Calculated properties

Formula & Case & Theory & r$_{min}$(S–O), charge state q = +4 [Å] & Δr(S) from the lattice site, q = +4 [Å] & r$_{min}$(S–O), charge state q = +2 [Å] & Δr(S) from the lattice site, q = +2 [Å] & r$_{min}$(S–Ti), charge state q = 0 [Å] & Δr(S) from the lattice site, q = 0 [Å] \\
\hline
rhombohedral BaTiO$_3$ & sulfur substituting for oxygen & DFT-r2SCAN & 1.59 & 1.18 & 1.71 & 0.27 & 2.26 & 0.05 \\